VCoGe (F-43m), neutral vanadium on the Co site, 24-atom cell, chemical potentials of the pure elements / r²SCAN / formation enthalpy 3.5 eV
TlGaSe2 (I4/mcm), (100) surface, 11.9 Å film / LDA / ionization potential (IP) 5.9 eV
Rb₂ScAgF₆ (I4/mmm), Cl at the F position, 1/18 substitution / SevenNet-l3i5 (machine-learned potential) / energy of substitution 2.2 eV
CaMg3 (P63/mmc), (10-11) surface, 7.9 Å film / PET-OMAD-S (machine-learned potential) / γ_surf 0.6 J/m2
PtTe (R-3m) / HSE06+D3(BJ) / density of electronic states g(E) within roughly 0.4 eV on either side of the Fermi level 0.367 states/eV per atom
CoAl (P2₁3) / r²SCAN / V/N 12 Å3/atom
Cu₂Al₃ (P-3m1), Ca at the Cu position, 1/12 substitution / BEEF-vdW / density of electronic states g(E) within roughly 0.4 eV on either side of the Fermi level 0.297 states/eV per atom
EuZnIn (Imm2) / HSE06 / theoretical energy band gap 0.0 eV
RhNi3 (I4/mmm), (100) surface, 7.1 Å film / HSE06 / theoretical energy band gap 0.0 eV
MnIrCoAl (F-43m) / LDA / net spin moment 1.0 Bohr magnetons per atom
BaFeP (P4/nmm), neutral Ba vacancy, 24-atom cell, chemical potentials of the pure elements / LDA (remark: doubtful: it includes the strain energy of another functional's geometry) / formation enthalpy 2.7 eV
TlBC₄N₄ (C2/c), P at the C position, 1/16 substitution / DD-RSH-CAM / theoretical widest band gap in the vicinity of the Fermi level 4.469 eV / theoretical HOMO-LUMO energy gap ΔE_HL 4.469 eV / total spin magnetic moment of the cell 1 μB / largest single-site spin moment (m_max) 0.518 μB
Zr₄GaSb (P4/mcc), neutral Sb vacancy, 24 atoms per supercell / PBEsol / density of electronic states g(E) within roughly 0.4 eV on either side of the Fermi level 0.845 states/eV per atom
PbFCl-type CaHCl, Se at the Cl position, 1/16 substitution / r2SCAN+D3(BJ)-ATM / energy of substitution 3.2 eV
La₄Ge₂As (I-42d) / WC / density of electronic states g(E) within roughly 0.4 eV on either side of the Fermi level 0.743 states/eV per atom
Cr₂MoVN₄ (P-6m2) / r²SCAN / V/N 9 Å3/atom